First-principles data

[RPBE//r2SCAN+rVV10] amorphous SiO2 with 1.4 free OH groups per square nanometre, reaction Si* + CH3OH(g) → Si(OCH3)* + H* (on O) at a top Si atom (originally bonded to 4 O), 1.45 nm² surface cell (remark: not checked against measurements; one patch of a glass that a learned potential made; the site is in a strained three-membered ring; the surface is metastable, as it has a lower form): ligand-uptake reaction energy = -0.93 eV
[ωB97M-V//ωB97X-D3(BJ)] gaseous Zn(NHtBu), name: (tert-butylamido)zinc (remark: not checked against measurements; the ion is at best metastable): ionization energy (adiabatic) = 7.39 eV
[HISS] nitrogen incorporated in place of oxygen in an amorphous In-Zn-O network (In-to-Zn ratio of 5 to 1), threefold O site in the pristine host, with Zn at 1.93 Å and In at 2.10 and 2.14 Å (remark: a learned potential made the glass; not checked against measurements, and a related check on crystals missed; a single hole may be bound too weakly; one site in one model): effective U of the defect = -0.05 eV
[RPBE//r2SCAN+rVV10] OH-terminated amorphous InGaZnO4 (6.9 OH/nm²), reaction O-Si(SiCl3)Cl2* + H2O → O-Si(SiCl3)Cl(OH)* + HCl (co-reactant's ligand exchange; following O-H* + Si2Cl6 → O-Si(SiCl3)Cl2* + HCl; the grafted Si is bonded to one O of the surface; SiCl3 = trichlorosilyl), 1.16 nm² surface cell (remark: r2SCAN+rVV10 missed its lab check on barriers; one patch of a glass that a learned potential made): activation barrier from an intermediate = 0.88 eV, transition-state energy relative to the separated reactants = 0.69 eV, Eb,rev from an intermediate state = 0.73 eV, energetic span δE, max(Ej − Ei) with state j after state i, desorption included = 0.88 eV
[G₀W₀@r2SCAN + r2SCAN relaxation energies] alpha-Al2O3 (space group R-3c), Cu on Al's site (remark: less sure for a partly filled d or f shell; the host's gap may be too narrow; not converged with the cell's size; not checked against measurements): trap level Et − Ev (−/2−) = 6.22 eV
[transition-state theory on r2SCAN+rVV10] bare Ru(0001) slab, reaction Hf(NMe2)4 → Hf(NMe2)3* + NMe2* (Hf(NMe2)4 = tetrakis(dimethylamido)hafnium) at a full inhibitor layer of hexanethiol (bound by HexSH → C6H13S* + ½ H2; 5.7 per nm²), surface cell area 1.57 nm², p = 10 Pa (remark: not checked against measurements; from a constrained structure, not a true saddle; the final products' energy is unknown; the inhibitors move aside, over an unknown barrier; with estimated vibrations): log10 of the net turnover frequency in s⁻¹ at 150 °C, neglecting competing reactions = -97.7, log10 of the net turnover frequency in s⁻¹ at 250 °C, neglecting competing reactions = -80.4, log10 of the net turnover frequency in s⁻¹ at 350 °C, neglecting competing reactions = -68.5
[r2SCAN with HSE06 band edges] ZrSiO4 (space group I41/amd), H on O's site, in the growth that favours it most, with chemical potentials relative to the elements of -0.71 eV for H and -4.64 eV for O (remark: not checked against measurements): E_f(q = +1, EF = E_VBM) = -2.58 eV, E_f(q = 0, EF = E_VBM) = 2.87 eV, E_f(q = -1, EF = E_VBM) = 8.14 eV, formation energy for EF in the middle of the band gap = 0.64 eV
[r²SCAN] amorphous Ga-Zn oxide (Ga:Zn = 1:1), Zn atom (bonded to 4 O at 1.95 to 2.08 Å) (the higher in coupling of 2 such), defect-free, quenched sample 2 (remark: such values missed their lab check; a learned potential made the glass): ⁶⁷Zn NMR quadrupolar coupling parameter C_Q = 30.7 MHz, EFG tensor asymmetry = 0.26
[r2SCAN+rVV10] EtNH2 adsorbed on bare Si(100), with buckled dimers (p(2×2)), coverage 0.85 × 10¹⁴ cm⁻², molecular state: q_ads (Bader, net) = -0.01 e, shift in the local vacuum level above the surface upon adsorption = -1.01 eV
[ωB97M-V/C-PCM//B3LYP-D4 with no outer waters] aqueous binding of C2H6O7P2²⁻ to [Mn(H2O)6]²⁺ yielding [Mn(C2H6O7P2)(H2O)4] + 2 H2O, ligand, in any protonation state: 1-hydroxyethane-1,1-diphosphonate (remark: the same calculation in ωB97M-V/SMD missed its lab check): common logarithm of the equilibrium binding constant at 25 °C = 22.3
[HSE06 ΔSCF on r2SCAN+rVV10 geometries] β-Si3N4(0001) surface with 6.0 NH2 and 6.0 NH groups per nm², Al atom (bonded to H and 2 C, and to N of the surface) of intact adsorbed AlHMe2, 0.67 nm⁻² coverage (remark: not checked against measurements): core-level Al 2p3/2 binding-energy shift (relative to Al bonded to H and 2 C in gaseous AlHMe2) = -3.52 eV
[PBEsol + Boltzmann transport with a constant mean free path] NbOsTe4 (space group Pmn21), r2SCAN structure, axes a < b < c (remark: the same calculation in r2SCAN missed its lab check; without dispersion, so weakly bound layers or chains may lie too far apart; so anisotropic that a polycrystal's value can lie far from the mean): ordinary Hall effect (OHE) coefficient in a weak a-axis magnetic field at 295 K (negative for electrons) = 28.4 ×10⁻¹⁰ m³/C, ordinary low-field Hall coefficient RH for B ∥ b at 295 K (negative for electrons) = 10.3 ×10⁻¹⁰ m³/C, 295 K low-field ordinary Hall coefficient (B along c, electrons negative, holes positive) = 15.8 ×10⁻¹⁰ m³/C, ordinary ⟨RH⟩ (295 K, B → 0, orientation average) = 18.2 ×10⁻¹⁰ m³/C
[transition-state theory on optB88-vdW//r2SCAN+rVV10 (no better than guessing on published processes)] bare Si(100), with buckled dimers (p(2×2)) versus amorphous Si2N2O with 1.7 NH2, 3.4 OH and 3.4 NH per nm², initial uptake of PCl3 with no inhibitor, precursor gas at 10 Pa (remark: r2SCAN+rVV10 missed its lab check on sticking probabilities; first steps on ideal surfaces, not a film's selectivity; one patch of a glass that a learned potential made; the slab has a lower form; this approach missed its lab check on selectivity; uptake on Si2N2O may be too high; uptake on bare Si may be too high): log10 of the uptake-rate selectivity for bare Si over Si2N2O at 400 °C = 7.7, log10 of the uptake-rate selectivity for bare Si over Si2N2O at 500 °C = 7.3, log10 of the uptake-rate selectivity for bare Si over Si2N2O at 600 °C = 7.0
[r2SCAN+rVV10//rev-vdW-DF2] HN(CH3)2/MoSi2(110) (tetragonal phase, Mo/Si-terminated) (remark: the same calculation in rev-vdW-DF2 missed its lab check on binding energies): ΔG_ads (harmonic approximation, 200 °C, 10 Pa) = -0.11 eV, ΔG_ads (harmonic approximation, 300 °C, 10 Pa) = 0.15 eV, ΔG_ads (harmonic approximation, 400 °C, 10 Pa) = 0.40 eV
[transition-state theory on ωB97M(2)//PBE0-D3(BJ) with Lindemann falloff] gas-phase reaction Al(N(CH3)2)2(dmap) → AlH(N(CH3)2)(dmap) + CH3NCH2, dmap: 1-dimethylamino-2-propoxide (remark: the same calculation in ωB97M-V missed its lab check on main-group rates): log₁₀ of the unimolecular rate constant k_uni (s⁻¹) at 300 °C in 100 Pa of N2 = -7.0
[a collision-limit estimate on ωB97M(2)//PBE0-D3(BJ) with Lindemann falloff] gas-phase reaction Ru(C6H6)(tmm) → Ru(C6H6) + tmm, tmm: trimethylenemethane (remark: not checked against measurements; far from the other functionals; a species has a lower, rearranged form): decadic logarithm of the maximum rate coefficient in s⁻¹ at 300 °C in 100 Pa of N2 = -29.1
[PBEsol + non-self-consistent spin-orbit coupling on rescaled r2SCAN geometries] TaP (space group I41md), free-standing 1.74 nm thick (112) film, 16 atomic layers, unlike faces with the top one Ta-terminated (remark: functionals differ widely on its moments): N(EF) = 0.387 states/(eV atom)
[ωB97M-V//PBE0-D3(BJ)] gas-phase reaction [TiBr4]2 → 2 TiBr4 (remark: not checked against measurements; the dimer is a loose pair): heat of dissociation at 298 K = 12.9 kJ/mol, ΔrG (298 K, 1 bar) = -33 kJ/mol, ΔrG (500 K, 1 bar) = -70 kJ/mol, ΔrG (700 K, 1 bar) = -107 kJ/mol
[r2SCAN+rVV10] clean GaP (110), reaction N (adatom) + P (top layer) → N (top layer) + P (adatom) (an adatom's exchange into the top layer), 1.25 nm² surface cell (remark: not checked against measurements): reaction energy, E(products) − E(reactants) = 0.91 eV, reaction energy into the product at the optimal site identified = -0.19 eV
[LAK ΔSCF on r2SCAN geometries] a-Ga-Zn-O (cation ratio Ga:Zn = 2:1), random atom, defectless (remark: not checked against measurements; a learned potential made the glass): O 1s core-level binding energy shift relative to the O average in the defect-free film (maximum over 16 sites) = 0.55 eV, O 1s XPS BE shift variability between sites (1 SD, n = 16) = 0.40 eV, mean core-level binding-energy shift ΔEB of O 1s (8 sites bonded to 2 Ga and 1 Zn, zero at the O average of the defect-free film) = -0.14 eV, mean core-level binding-energy shift ΔEB of O 1s (3 sites bonded to 1 Ga and 2 Zn, zero at the O average of the defect-free film) = -0.47 eV, avg. ΔBE(Zn 2p) (4 sites, vs. mean Zn BE of the defect-free film) = -0.05 eV, ΔBE(Zn 2p) relative to the Zn mean in the defect-free film (min of 4 sites) = -0.18 eV
[RPBE//rev-vdW-DF2] Ti(N(CH3)2)4 adsorbed on the Al-terminated Al3Ti(110) surface (remark: the same calculation in rev-vdW-DF2 missed its lab check): adsorption energy (negative values indicate binding) = 0.79 eV, E_form using solid Ti and CH4, NH3 and H2 gases as references = 8.52 eV
[harmonic transition-state theory on optB88-vdW//rev-vdW-DF2] *Ir(CH2CHCH2)2 + *H → *Ir(CH2CHCH2) + *CH3CHCH2 on Ir(111) (remark: the same calculation in rev-vdW-DF2 missed its lab check on barriers; the barrier may be far too high, as the path may not begin at the reactant's lowest pose): log10 of the forward reaction rate per site in s⁻¹ at unit coverages and 200 °C = 0.3, log10 of the forward reaction rate per site in s⁻¹ at unit coverages and 300 °C = 2.6, log10 of the forward reaction rate per site in s⁻¹ at unit coverages and 400 °C = 4.2, base-10 logarithm of the per-site reverse rate constant in s⁻¹ at 300 °C and unit coverages = 3.5
[PBEsol on r2SCAN geometries] phosphorus in place of an tantalum atom in amorphous Ta2N, averaged over sites (remark: not checked against measurements; a learned potential made the glass; some hops differ from the host atom's; only 1 site gave a value; sites were chosen for an easy hop of the host's atom): impurity–vacancy binding energy with a neighboring V_Ta (positive values mean attraction) = 0.33 eV, ΔEa vs Ta self-diffusion, vacancy hop (barrier difference − binding) = -0.54 eV
[r²SCAN] a-In-Ga-O (cation ratio In:Ga = 1:1), In atom (bonded to 5 O; 3.77 Å from the defect) at an O vacancy holding one H (charge +1; as H on metal; the missing O was bonded to 4 In; nearest metals In at 2.2 Å, In at 2.3 Å, In at 2.4 Å, In at 2.5 Å and In at 3.7 Å) (remark: such values missed their lab check, which had only other elements; a learned potential made the glass): ¹¹⁵In C_Q = -162 MHz, EFG tensor asymmetry = 0.81